Computed values

Cu2MnSiS4 (space group I-42m, tetragonal) by DFT (r2SCAN) => V/N 18 A^3/atom
NiCoSe4 (space group P21/c) by DFT (r2SCAN) => V/N 18 A^3/atom
Cu2Au2Ga (space group C2/c, monoclinic) by DFT (r2SCAN) => V/N 15 A^3/atom
CuMgF6 (space group R-3, rhombohedral) by DFT (r2SCAN) => V/N 11 A^3/atom
La3Pd6Al2 (space group Im-3m, cubic) by DFT (r2SCAN) => V/N 21 A^3/atom
CuNi3Se6 (space group R3, rhombohedral) by DFT (r2SCAN) => V/N 18 A^3/atom
SrMgAg2Al (space group I-4m2) by DFT (r2SCAN) => V/N 23 A^3/atom
Ba5YTe6 (space group C2/m, monoclinic) by r2SCAN+rVV10 => V/N 40 A^3/atom